Computed values

* Mo$_3$Al [Pm-3n, No. 223], freestanding (100) thin film (t = 1.42 nm), 11 atomic layers, both faces Al/Mo-terminated: DFT (r2SCAN) (remark: this method missed its lab check on elements' work functions) work function 4.66 eV
* AuAl$_2$ [Fm-3m, No. 225], freestanding (100) thin film (t = 1.1 nm), 7 atomic layers, both faces Al-terminated: DFT (r2SCAN) (remark: this method missed its lab check on elements' work functions) work function 4.38 eV
* Al$_3$Ir [P6$_3$/mmc, No. 194], freestanding (0001) thin film (t = 3.1 nm), 24 atomic layers, both faces Al-terminated and cut 1.32 Å above the next Al/Ir layer: DFT (r2SCAN) (remark: this method missed its lab check on elements' work functions; magnetic here, unlike the bulk, perhaps spuriously) work function 3.86 eV
* rearranged bare C54-TiSi$_2$(001) carrying 0.6 adsorbed I per nm², 1.57 nm² cell: rev-vdW-DF2//r2SCAN+rVV10 work function 4.65 eV, Δφ vs. the unmodified surface 0.06 eV
* HfN [Fm-3m, No. 225], freestanding NW (wire axis ∥ [100], D = 1.02 nm), 32 atoms per repeat, as Hf16N16: DFT (r2SCAN) (remark: this method missed its lab check on elements' work functions) work function 2.29 eV
* initially bare Ir(100), after adsorbing 6.8 Br per nm², 1.18 nm² cell: r2SCAN+rVV10 (remark: this method missed its lab check on level shifts) work function 5.09 eV, Δφ vs. the unmodified surface -0.65 eV
* an adlayer of atomic F on Rh(100), 1.16 nm² cell: rev-vdW-DF2 (remark: lies above a mixture of thinner and denser layers in rev-vdW-DF2) Φ(θ = 16.3 nm⁻²) 8.16 eV, mean Bader charge per adsorbate at 16.3 per nm² -0.48 e
* initially bare (100) surface of NbN after replacing 2.6 N per nm² with 3 Cl each, 0.78 nm² cell: r2SCAN+rVV10 work function 5.95 eV, Δφ vs. the unmodified surface 2.77 eV